RPBE//rev-vdW-DF2 gives the dissociation of adsorbed CH$_{3}$CH$_{2}$I into adsorbed C$_{2}$H$_{5}$ and I on I-precovered Rh(111) (5.0 I atoms per nm²) (simulation cell of 1.01 nm² in the surface plane) (remark: the reactant is unbound in this method, so this means little) an E$_{a}$ from the adsorbed reactant of 1.05 eV.